At the r2SCAN level, Ni14CoFe (Amm2) shows a density of electronic states g(E) within roughly 0.4 eV on either side of the Fermi level of 1.060 states/eV per atom, a spin polarization near the Fermi level of -74.21 % and a largest atomic spin magnetic moment of 3.107 μB.
According to DD-RSH-CAM, SnSc2CdO6 (R3) has a calculated lowest direct band-gap energy E_dir of 5.272 eV.
At the mBJ level, SrBa3Ge2O8 (Amm2) (under +3% shear between [100] and [010]) shows an average electron effective mass of 0.51 m₀.
According to AM05, Mn2Pd3Ni (C2/m) (-0.8% uniaxial strain along [010]) has a magnetic moment of 1.54 μB/atom.
At the HSE06 level, Be3Zn3Se5Te (P3m1) shows a calculated lowest direct band-gap energy E_dir of 1.836 eV.
According to HLE16, H3CdSCl3 (Pm) (remark: doubtful) has a directional harmonic mean hole mass ⟨1/m_h*⟩⁻¹ of 2.275 m₀.
At the TASK level, Al2Se3 (Pna21) shows a median energy of optical transitions of 7.031 eV.
At the PBEsol level, Sc5Sb (Cmmm) shows a density of electronic states g(E) within roughly 0.2 eV on either side of the Fermi level of 1.534 states/eV per atom.
At the AK13 level, Ge2Bi2S5 (P-3m1) (P-3m1 order with 29% unlike pairs) shows a calculated E_g of 1.35 eV.
According to r2SCAN+D3(BJ), Pd5Ti2Zr (I4/mmm) has a density of electronic states g(E) within roughly 0.4 eV on either side of the Fermi level of 0.642 states/eV per atom and an E − E(Imm2 ordering) of 12.56 meV/atom.
According to r2SCAN+D3(BJ), O1-NiO2 (P-3m1) (+1.12% shear strain between [11-20] and [1-100]) has an elastic strain energy of 0.568 meV/atom and a shear stress σ_s of 1.661 GPa.
At the r2SCAN level, V2Ti2SiGe (I4mm) shows an atomic volume of 14.7 A^3/atom.
At the PBEsol level, Cu2Ni3Ag (P-3m1) (at the lattice parameters of CoNi3Cu2) shows an aggregate shear-wave velocity V_S of 2.975 km s⁻¹ and a θ_D from the mean sound velocity of 452.1 K.
At the r2SCAN level, CoInS2 (R-3m) shows a formation energy of -0.44 eV/atom.
At the r2SCAN level, ZrBi2CaO6 (R3) shows a formation energy of -2.43 eV/atom.
At the B1WC level, double perovskite NbLa2LiO6 (ε_[001] = +1%, uniaxial) shows a calculated E_g of 4.99 eV.